* aqueous cleavage of the Ge-Ge bond of Ge(OGeH3)2(GeH3)-GeH3 (a cluster model of germanium under its native oxide) by OH⁻, extra explicit waters: 3, etchant: 1 M, mechanism: associative: ωB97M-V/C-PCM//B3LYP-D4 (remark: this method missed its lab check; the change with temperature is unreliable; ωB97M-V's barriers for Ge and SiGe are far above those from measured etch rates) log10 of the Eyring rate per bond in s⁻¹ (80 °C, 1 mol/L of etchant) 1.7
* chlorine transfer to the surface (SiHCl3* → SiHCl2* + Cl*) on Si-terminated C54-TiSi2(111) with an initial F adatom density of 13.2 nm⁻², surface cell area 1.36 nm²: rev-vdW-DF2 (remark: the surface itself rearranges; counts from the reactant's rearranged layer; the search may have missed a lower arrangement of the layer; may include a further rebuilding of the surface; the layer is metastable; further bonds break past the saddle) Si-Cl distance in the transition state (breaking bond) 3.29 Å, magnitude of the transition state's imaginary frequency (rigid slab) 20 cm-1, net Bader charge on the adsorbate in the transition state -0.41 e, zero-point correction to the forward barrier -0.09 eV
* reaction [Hf(OH)4(H2O)2] + C3H7NO3 ⇌ [Hf(C3H6NO3)(OH)3(H2O)] + 2 H2O in aqueous solution, ligand, in any protonation state: L-serinate: DLPNO-CCSD(T)/CBS//B3LYP-D4 plus ωB97M-V/SMD solvation with no outer waters (remark: not checked against measurements, and ωB97M-V/SMD's mean absolute error on binding constants is 9.3 log units) log10 of the equilibrium constant at 25 °C 4.0
* interstitial O in amorphous InGaZnO4 of low density (5.53 g/cm³), at a site where it rests at charge 0 as a peroxide ion, with O bonded to Ga at 1.87 Å, Zn at 1.95 Å, and O bonded to Zn at 1.96 Å, Zn at 2.19 Å: HSE06 (remark: a learned potential made the glass; not checked against measurements, and a related check on crystals missed; a single hole may be bound too weakly; one site in one model) transition level below conduction band (-1/-2) 1.61 eV, transition level above valence band (-1/-2) 1.00 eV
* rock salt MgO, H interstitial complexed with a N-for-O substitution (H_i–N_O), charge +1, spin 1/2, about Cs symmetry, nucleus: O with 6 Mg at 2.10 to 2.16 Å and 1 H at 2.15 Å, 2.91 Å from the atom with the most spin, mean of 2 alike: HSE06 isotropic ¹⁷O hyperfine coupling a -2.47 MHz, axial ¹⁷O hyperfine coupling b (A∥ = a + 2b) -3.91 MHz, quadrupole coupling eQVzz/h of ¹⁷O 0.74 MHz, field-gradient asymmetry η 0.69, net spin on the atom (in its Voronoi cell) 0.021 electrons, net p spin on the atom (in its PAW sphere) 0.018 electrons
* CH3C(C)O adsorbed on Pt(111): r2SCAN+rVV10//rev-vdW-DF2 (remark: the same calculation in rev-vdW-DF2 missed its lab check) formation energy (against CH4(g), H2O(g) and H2(g)) 3.28 eV
* sinoite (Si2N2O), F-for-O substitution complexed with an Al-for-Si substitution (F_O–Al_Si), charge -1, spin 1/2, about C1 symmetry, nucleus: Si with 3 N at 1.75 to 1.78 Å and 1 F at 1.93 Å, with the most spin: DD-PBE0 on HSE06 geometries (remark: this charge is never the stable one) net spin on the atom (in its Voronoi cell) 0.443 electrons
* clean GaP(110) surface, neutral Bi atom on P's site, 1.25 nm² surface cell: ωB97M-V//r2SCAN+rVV10 (remark: r2SCAN+rVV10 missed its lab check) segregation energy from the sixth atomic layer to the top atomic layer (negative if favourable) -1.27 eV, segregation energy from the sixth atomic layer to the second atomic layer (negative if favourable) -0.17 eV, segregation energy from the sixth atomic layer to the third atomic layer (negative if favourable) -0.18 eV, segregation energy from the sixth atomic layer to the fourth atomic layer (negative if favourable) -0.03 eV
* titanium nitride (TiN) (Fm-3m), suspended (100)-oriented film, 1.06 nm in thickness,, 5 layers of atoms, upper face decorated with ordered chlorine adatoms at an areal density of 5.6 nm⁻²: r2SCAN (remark: not checked against measurements) adsorption energy per Cl atom (against ½ Cl2, negative if bound, without zero-point energy) -2.41 eV
* aluminum phosphide (AlP) (F-43m), Al-site Mg in the core of the 30° Al-core Shockley partial, Burgers vector 1/6⟨112⟩, line along ⟨110⟩, glide plane (111), core structure: glide set, with its core atoms paired along the line, one defect per 15.5 Å of line: HSE06 on r2SCAN geometries (remark: not checked against measurements) most stable charge state (at the core, Fermi level 55% of the way up the gap) 1 e, most stable charge state (in the bulk, Fermi level 55% of the way up the gap) -1 e, transition level above the bulk valence band (0/-1, in the bulk) 0.15 eV
* glassy In2O3, In atom (bonded to 6 O; 3.95 Å from the defect) at an O vacancy (charge 0; the missing O was bonded to 4 In; nearest metals In at 1.9 Å, In at 2.0 Å, In at 2.4 Å, In at 2.5 Å and In at 3.6 Å): r2SCAN (remark: such values missed their lab check, which had only other elements; a learned potential made the glass; it may ionize in a larger cell) quadrupole coupling C_Q of ¹¹⁵In -100 MHz, field-gradient asymmetry η 0.75
* interstitial O near SiO2 on Si-strained Si0.5Ge0.5(001), 7.0 Å into the Si0.5Ge0.5 from interface 2, bonded to 2 Si at charge 0, Fermi level at the VBM of Si0.5Ge0.5, against O2 molecules: HISS (remark: one site in one model; not converged with the cell's size; not checked against measurements) formation energy (charge 0) -3.10 eV